DFT (r2SCAN) run on BaCaMg4Sb4 [Cmmm], 1 + 1 superlattice finished: crystallographic density Dx = 4.268 g cm⁻³, nearest-neighbor distance averaged over all atoms = 3.033 Å, lattice parameter a = 6.364 Å, unit cell dimension b = 14.67 Å, c-axis length = 6.348 Å, Ba–neighbour distance averaged over the 8 closest atoms = 3.695 Å